First-principles data

bromellite (BeO), substitutional F on the O site (F_O), charge +1, atom: Be with 3 O at 1.59 to 1.60 Å and 1 F at 1.80 Å, 1.8 Å from the defect
functional: HSE06 ΔSCF on r2SCAN geometries
remark: such values missed their lab check, which had only other elements
change in beryllium 1s binding energy from its perfect-crystal value: 1.38 eV